r2SCAN meta-GGA gives C<sub>i</sub> diffusion in m-ZrO<sub>2</sub> (path: the lowest for long-range travel within one plane, charge -2) (remark: a rival form or path lies close; it may have changed its form; not checked against measurements) a migration barrier at a hydrostatic volume change of +1.5% of 1.888 eV and a migration barrier at +1% strain under uniaxial stress along [100] of 1.888 eV.